Simulation summary

With GFN1-xTB (tight binding), we obtain for WSi4C5 [R3m] a density of states N(E) averaged over approximately E_F ± 0.2 eV of 0.191 states/eV per atom.